Simulation summary

[PBEsol] Si: silicon with 1 As and 1 B added, and 3 Si removed, structure 573b63: energy relative to the starting structure = -0.15 eV